Sc2Cr3Si4 (Pnma) | DFT-PBEsol | E_form -0.65 eV atom⁻¹
orthorhombic BiI2Br (Pnma) | hybrid DFT (HSE06) | computed energy gap 2.41 eV
triclinic CsHTe·H2O (P1) | hybrid DFT (HSE06) | computed energy gap 3.65 eV
triclinic Si12O23 (P1) | DFT (r2SCAN) | m*_DOS,e 1.05 m₀ | effective electron mass mn* in the direction of lowest mass 0.84 m₀ | effective electron mass mn* in the direction of largest mass 1.66 m₀ | energy separation to the next conduction band at the CBM 0.54 eV | valence-band DOS effective mass 10.81 m₀ | smallest principal effective mass of holes 3.45 m₀
orthorhombic BaCo2Ge2O7 (Cmcm) | r²SCAN, Reuss's bound at 300 K | Reuss bulk modulus KR at 300 K (r2SCAN) 79.8 GPa
monoclinic LiCuO2 (P2_1/c) | r²SCAN+rVV10 | static dielectric constant 16.3
orthorhombic SiAsH (Cmc2_1) | r²SCAN+rVV10 | effective hole mass mh* along the direction of largest mass 2.23 m₀ | valence-band DOS effective mass 2.24 m₀ | splitting between the top two valence bands at the VBM 0.19 eV | smallest energy separation to the next band among states near the valence band maximum 0.16 eV
BaPd2Al2 (I4/mmm) | DFT (r2SCAN) | α_sol (flat surface) 29 % | plasmonic figure of merit −ε′/ε″ at 633 nm 1.27 | R(633 nm) 75 % | visible light transmittance of a film 10 nm thick 39 % | absolute reflectance anisotropy between polarizations at 633 nm 1 points
orthorhombic Ba(ClO4)2 (Fddd) | DFT (r2SCAN) | magnetization M 0.00 μB/atom
monoclinic ZnSeO3 (P2_1/c) | DFT (r2SCAN) | E_form -1.19 eV atom⁻¹; vs expt.: ZnSeO3 (α): formation enthalpy -636.8 kJ/mol (298 K, approximate, derived from dissolution enthalpy, acid solution calorimetry)
monoclinic ZnAl2SiP4 (Pc) | DFT (r2SCAN) | electronic part of the relative permittivity (εel) 8.28
tetragonal MgHfN2 (I4_1/amd) | DFT (r2SCAN) | D_calc 8.59 g/cc | E_compound − E_competing phases -158 meV atom⁻¹ | E_coh 6.09 eV atom⁻¹